TlCuTiSe3 [P21/m] by Hartree-Fock -> onset of strong absorption (10 per μm) 6.595 eV, reflectance at 589 nm 16.30 %, refractive index at 589 nm 2.354, extinction coefficient at 589 nm 0.000, refractive index at 193 nm 3.205, extinction coefficient at 193 nm 0.011
InGaS3 [Cmc21] by DFT (LDA) -> onset of strong absorption (10 per μm) 2.699 eV, reflectance at 589 nm 27.84 %, refractive index at 589 nm 3.226, extinction coefficient at 589 nm 0.153, refractive index at 193 nm 2.438, extinction coefficient at 193 nm 2.242
Ca6SnSiNF [F-43m] by BEEF-vdW -> onset of strong absorption (10 per μm) 1.005 eV, reflectance at 589 nm 40.38 %, refractive index at 589 nm 3.558, extinction coefficient at 589 nm 1.759, refractive index at 193 nm 0.917, extinction coefficient at 193 nm 1.329
Cd2Hg2MgZn5Se10 [Pm] by r2SCAN50 -> onset of strong absorption (10 per μm) 4.332 eV, reflectance at 589 nm 16.09 %, refractive index at 589 nm 2.339, refractive index at 193 nm 2.784, extinction coefficient at 193 nm 1.141
WSSe [#58] by B3PW91 -> onset of strong absorption (10 per μm) 2.793 eV, reflectance at 589 nm 31.44 %, refractive index at 589 nm 3.553, extinction coefficient at 589 nm 0.000, refractive index at 193 nm 2.790, extinction coefficient at 193 nm 2.187
HfTeSCl₂ [#8] by r2SCAN+D3(BJ) -> onset of strong absorption (10 per μm) 1.928 eV, reflectance at 589 nm 27.42 %, refractive index at 589 nm 2.964, extinction coefficient at 589 nm 0.788, refractive index at 193 nm 1.927, extinction coefficient at 193 nm 1.011
InTaO4 [I41md], neutral O vacancy (next to 2 In and 1 Ta), 24-atom cell by MVS -> onset of strong absorption (10 per μm) 2.843 eV, reflectance at 589 nm 16.03 %, refractive index at 589 nm 2.336, extinction coefficient at 589 nm 0.000, refractive index at 193 nm 2.135, extinction coefficient at 193 nm 1.350
delafossite LaCuO2 [R-3m] by TASK -> onset of strong absorption (10 per μm) 3.695 eV, reflectance at 589 nm 12.34 %, refractive index at 589 nm 2.083, extinction coefficient at 589 nm 0.000, refractive index at 193 nm 1.966, extinction coefficient at 193 nm 0.406
monoclinic gallium sesquisulfide by DFT-PBEsol -> onset of strong absorption (10 per μm) 3.162 eV, reflectance at 589 nm 24.02 %, refractive index at 589 nm 2.921, extinction coefficient at 589 nm 0.057, refractive index at 193 nm 2.377, extinction coefficient at 193 nm 2.052
Ba2Y2AgAuTe6 [Amm2] by DFT-PBEsol -> onset of strong absorption (10 per μm) 2.075 eV, reflectance at 589 nm 37.50 %, refractive index at 589 nm 4.097, extinction coefficient at 589 nm 0.491, refractive index at 193 nm 1.478, extinction coefficient at 193 nm 1.940
zinc-blende boron phosphide by r2SCANh -> onset of strong absorption (10 per μm) 4.193 eV, reflectance at 589 nm 24.96 %, refractive index at 589 nm 2.997, extinction coefficient at 589 nm 0.000, refractive index at 193 nm 5.350, extinction coefficient at 193 nm 1.752 [experiment: refractive index = 3.26 (at 514.5 nm, 298 K, Brewster angle)]
PbTaNbV₂O₁₁ [#160] by DFT-r2SCAN -> onset of strong absorption (10 per μm) 3.550 eV, reflectance at 589 nm 16.48 %, refractive index at 589 nm 2.367, extinction coefficient at 589 nm 0.000, refractive index at 193 nm 1.952, extinction coefficient at 193 nm 1.324